At the SevenNet-0 (machine-learned potential) level, Zr₂TaRuO₈ [Imm2, no. 44] shows a bulk modulus of 192 GPa.
At the PBE+D3(BJ) level, a sheet of TiSn2Se6 [C2/m] (2 layers) shows a mean distance to the nearest neighbour of 2.632 Å, a height between the outermost atoms of 9.371 Å and a mean spacing of the layers of 5.993 Å.
At the LAK level, a neutral interstitial N atom (Nᵢ) in Rh (supercell size: 27 atoms, reference: pure elements) (remark: doubtful: it includes the strain energy of another functional's geometry) shows a formation energy of 2.61 eV.
At the SevenNet-l3i5 (machine-learned potential) level, a (110)-oriented surface of Ta₃Mo₃N₄ [P4mm, no. 99] (6.4 Å thick film) shows a surface energy of 1.88 J/m².
According to RPBE, a (010)-oriented surface of FeNiB₂ [Amm2, no. 38] (5.7 Å thick film) has a density of states within about 0.2 eV of the Fermi level of 0.611 states/eV per atom, a spin polarisation near the Fermi level of -17.59 % and a largest spin moment on one atom of 2.018 μB.
According to HSE06@PBE, a (001)-oriented surface of KF [Fm3̄m, no. 225] (5.3 Å thick film) has an electron affinity of 0.71 eV.
At the PBEsol level, the (10-10) surface of CaHgSb [P-62m] (6.9 Å film) shows a mean distance to the nearest neighbour of 3.075 Å, a distance between the film's outermost nuclei of 5.277 Å and a shortest distance between two atoms of 2.908 Å.
According to PBEsol, a (0001) film of AlN (about 15 Å thick) has an ionization energy of 5.41 eV.
At the LDA level, a (112̄0)-oriented surface of rhombohedral Sb (4.4 Å thick film) shows a work function of 4.57 eV. In experiments on Sb (R-3m), the work function is 4.63 eV.
According to PBE, a (010)-oriented surface of W₂MoGe₂Si₄ [Imm2, no. 44] (14.7 Å thick film) has a mean distance to the nearest neighbour of 2.597 Å, a distance between the film's outermost nuclei of 13.31 Å and a shortest distance between two atoms of 2.525 Å.
According to PBE, Cl incorporated on the O sublattice (ClO) in ceria (CeO₂) [Fm3̄m, no. 225] (1-in-16 replacement) has a substitution energy of 3.79 eV.
According to PBE, a (100)-oriented surface of NiCuAl₂ [Imm2, no. 44] (8.2 Å thick film) (remark: doubtful) has a density of states within about 0.2 eV of the Fermi level of 0.393 states/eV per atom.